DFT results

Cr5KO8 [C2/m, no. 12] by r²SCAN+U shifted to the HSE06 gap => refractive index at 589 nm (at 28° from a) 2.09, refractive index at 589 nm (at 44° from c) 2.12, refractive index at 589 nm (along b) 2.20
HoNaFr2Br6 [Fm-3m, no. 225] by r²SCAN+rVV10 => electron density of states mass 4.1 m_e, effective density of conduction states at 300 K 2.1e+20 per cm³, distance to the next conduction band 0.00 eV, hole mass 1.9 m_e, hole density of states mass 7.3 m_e, effective density of valence states at 300 K 5e+20 per cm³
InAu5Ca6 [Cmmm, no. 65] by r²SCAN => volume 24 Å³/atom
GdNO5H2 [P21, no. 4], 155Gd Mössbauer effect by r²SCAN+rVV10 => isomer shift against a source in SmPd3 (Gd) 0.57 mm/s, quadrupole coupling (Gd) 3.85 mm/s, field gradient Vzz (Gd) 8.76 ×10²¹ V/m², field gradient's asymmetry (Gd) 0.98
Ag3In4 [P6/mmm] by r²SCAN => resistivity times mean free path along worst axis 12.2 ×10⁻¹⁶ Ω m²
Ca3Mg4Ga4 [Immm] by r²SCAN => colour CIELAB (L*) 84, colour CIELAB (a*) -4, colour CIELAB (b*) 0.00, colour CIELAB (C*) 4
Sn2O(SO4) [P-421c] by r²SCAN => nearest neighbours (S–O) 1.47 Å, nearest neighbours (Sn–O) 2.14 Å
SnIn3Mg4 [Pmma, no. 51] by r²SCAN => formation energy -0.1 eV/atom